First-principles data

Compound; System; Functional; Remark; Result
initially unpassivated copper (111) surface with hydrogen adsorbed to an areal density of 18.2 atoms/nm²; reaction H(g) → H(surface), A = 0.66 nm² per surface cell; rev-vdW-DF2//r2SCAN+rVV10; r2SCAN+rVV10 missed its lab check; avg. reaction energy, zero to current coverage -2.52 eV
Si(100)-(2×1) passivated with one H per dimer atom, in which 0.8 H/nm² have been swapped for I; reaction H(surface) + 1/2 I2(g) → I(surface) + 1/2 H2(g), A = 1.18 nm² per surface cell; r2SCAN+rVV10; this method missed its lab check on metals; avg. reaction energy, zero to current coverage -1.01 eV
initially bare Al(110), after adsorbing 6.7 N per nm²; reaction 1/2 N2(g) → N(surface), 0.90 nm² cell; RPBE//r2SCAN+rVV10; "r2SCAN+rVV10 missed its lab check; a rebuilt layer, which a real surface needn't reach"; "avg. reaction energy, zero to current coverage -1.18 eV; avg. reaction energy, initial coverage 4.4 nm⁻², final coverage as stated -1.45 eV"
initially bare monoclinic HfO2 (-111) surface at a HF coverage of 10.7 nm⁻²; reaction HF(g) → HF(surface, split or whole), A = 1.31 nm² per surface cell; rev-vdW-DF2//r2SCAN+rVV10; "not checked against measurements; a rebuilt layer, which a real surface needn't reach"; "avg. reaction energy, zero to current coverage -1.33 eV; avg. reaction energy, initial coverage 6.9 nm⁻², final coverage as stated -0.76 eV"
initially unpassivated AlN(10-10) with chlorine adsorbed to an areal density of 6.5 atoms/nm²; reaction Cl(g) → Cl(surface), A = 0.93 nm² per surface cell; HSE06//r2SCAN+rVV10; "not checked against measurements; a rebuilt layer, which a real surface needn't reach"; avg. reaction energy, zero to current coverage -3.41 eV
initially bare Si0.5Ge0.5(100), with buckled dimers (p(2×2)), after adsorbing 1.6 F per nm²; reaction 1/2 F2(g) → F(surface), A = 1.23 nm² per surface cell; HSE06//r2SCAN+rVV10; "r2SCAN+rVV10 missed its lab check on metals; one random arrangement of the alloy"; avg. reaction energy, zero to current coverage -4.51 eV